{"compound": "gaseous SiH2MeCl", "system": "name: chloro(methyl)silane", "method": "binary-encounter-Bethe (BEB) theory on Hartree-Fock orbitals with an ωB97M-V threshold", "remark": "not checked against measurements", "total electron-impact ionization cross section at 12 eV [Å²]": 0.0970, "total electron-impact ionization cross section at 15 eV [Å²]": 1.01, "total electron-impact ionization cross section at 20 eV [Å²]": 3.40, "total electron-impact ionization cross section at 30 eV [Å²]": 6.77, "total electron-impact ionization cross section at 50 eV [Å²]": 9.33, "total electron-impact ionization cross section at 70 eV [Å²]": 9.74}
{"compound": "polar orthorhombic O2Zr", "system": "Na_i, under the most favourable growth conditions for the dopant, Δμ_Na = -0.15 eV relative to the elemental phase", "method": "r2SCAN with HSE06 band edges", "remark": "a lower state may be missing; not checked against measurements", "formation energy with Fermi level at valence band top (charge +1) [eV]": -0.82, "formation energy with Fermi level in mid gap [eV]": 1.93}
{"compound": "the aqueous cleavage of the Si-O bond of Si(OH)F2-OSi(OH)3 (a cluster model of SiO2) by water", "system": "3 further explicit waters, in pure water, associative path", "method": "ωB97M-V/C-PCM//B3LYP-D4", "remark": "this method missed its lab check", "Gibbs energy barrier at 25 °C (largest rise from the reactants or any minimum reached first) [kJ/mol]": 42.8, "log10 of the Eyring rate per bond in s⁻¹ (25 °C, in pure water)": 5.3}
{"compound": "a-InGaZnO4 (cooling rate 3 K/ps)", "system": "O atom (neighbours Ga at 1.97 Å (which has 5 O), Zn at 2.01 Å (4 O), Zn at 2.09 Å (4 O), In at 2.25 Å (5 O); 2.48 Å from the defect) at an O vacancy holding one H (charge +1; as H on metal; the missing O was bonded to 1 In, 1 Ga and 2 Zn; nearest metals Zn at 1.7 Å, Zn at 1.8 Å, Ga at 2.1 Å, In at 3.0 Å and Zn at 3.2 Å)", "method": "LAK on r2SCAN geometries", "remark": "such values missed their lab check; a learned potential made the glass; includes a lasting rearrangement of the glass", "quadrupole coupling C_Q of ¹⁷O [MHz]": -3.23, "field-gradient asymmetry η": 0.82}
{"compound": "Au adatom on free-standing monolayer SnS (puckered)", "method": "rev-vdW-DF2", "most stable charge with Fermi level in mid gap [e]": -1}
{"compound": "(101)-oriented α-cristobalite SiO2 with a single-silanol surface concentration of 4.9 × 10¹⁴ cm⁻²", "system": "C atom (in C4H12NOSi; bonded to 3 H and O) of the adsorbed product of the step O-SiMe2(NMe2)* + N2O → O-SiMe(NMe2)(OMe)* + N2 (earlier: SiMe2(NMe2)2 binds at O-H and loses NMe2 as HNMe2), adsorbed at a surface density of 0.61 × 10¹⁴ per cm²", "method": "r2SCAN+rVV10", "remark": "the product may have lower forms", "bond length C-H [Å]": 1.09, "bond length C-O [Å]": 1.44, "height above the adsorbate-free surface's top heavy atom [Å]": 1.3}
{"compound": "gas-phase reaction InMe2(O2CH) → InMe2 + O2CH", "method": "a collision-limit estimate on ωB97M-V//PBE0-D3(BJ)", "remark": "not checked against measurements", "log10 of an upper bound on the high-pressure rate constant in s⁻¹ (200 °C)": -31.3, "log10 of an upper bound on the high-pressure rate constant in s⁻¹ (300 °C)": -22.5, "log10 of an upper bound on the high-pressure rate constant in s⁻¹ (400 °C)": -16.2}
{"compound": "W-substitutional Ga in freestanding ML 2H-WS2", "method": "r2SCAN+rVV10 with spin–orbit coupling", "remark": "such values missed their lab check", "transition level above valence band (+1/0) [eV]": -0.18, "transition level below conduction band (+1/0) [eV]": 1.89, "transition level relative to the vacuum level (+1/0) [eV]": -5.90, "transition level above valence band (0/-1) [eV]": 0.92, "transition level below conduction band (0/-1) [eV]": 0.79, "transition level relative to the vacuum level (0/-1) [eV]": -4.80}
{"compound": "cubic AlRu", "space_group": "Pm-3m", "system": "B_i", "method": "RPBE", "remark": "not checked against measurements", "formation energy relative to that of B's most stable site (extreme Ru-rich limit, where a native defect costs no energy) [eV]": 0.31, "formation energy relative to that of B's most stable site (extreme Al-rich limit, where a native defect costs no energy) [eV]": 0.00, "formation energy relative to that of B's most stable site (chemical potentials midway between their two extremes) [eV]": 0.00}
{"compound": "short-circuited VN(111)/Al0.67Sc0.33N(0001)/VN(111) capacitor with a wurtzite film and N-terminated electrodes", "system": "film thickness 8 cation layers, ordered zigzag chains of the minor cation, B1-VN constrained to the film's in-plane lattice, abrupt junctions, one domain, polarization towards the junction considered", "method": "r2SCAN+rVV10", "remark": "not checked against measurements; an electrode reconstructed", "areal density of contacts from the film's Al to the electrode's N [per nm²]": 3.6, "shortest length of contacts from the film's Al to the electrode's N [Å]": 1.95, "mean length of contacts from the film's Al to the electrode's N [Å]": 1.95, "areal density of contacts from the film's Sc to the electrode's N [per nm²]": 10.9, "shortest length of contacts from the film's Sc to the electrode's N [Å]": 2.34, "mean length of contacts from the film's Sc to the electrode's N [Å]": 2.35}
{"compound": "polar orthorhombic (Pca21) HfO2 with Y on 3.12% of the cation sites and Nb on 3.12% of the cation sites", "system": "fully relaxed, single Hf30YNbO64 SQS", "method": "r2SCAN+rVV10", "volume per cation site [Å³]": 33.22, "mean polar displacement of the anions from their fluorite sites [Å]": 0.285}
{"compound": "the reaction Al(CH3)3Cl* + MoOCl3* → Al(CH3)2Cl* + MoO(CH3)Cl3* on Mo(321)", "method": "harmonic transition-state theory on optB88-vdW//rev-vdW-DF2", "remark": "the same calculation in rev-vdW-DF2 missed its lab check on barriers; only an estimate, as no saddle converged; further bonds break past the saddle", "log10 of the forward rate constant in s⁻¹ (200 °C, per site at unit coverages)": 5.7, "log10 of the forward rate constant in s⁻¹ (300 °C, per site at unit coverages)": 7.0, "log10 of the forward rate constant in s⁻¹ (400 °C, per site at unit coverages)": 8.0, "log10 of the backward rate constant in s⁻¹ (300 °C, per site at unit coverages)": 4.7}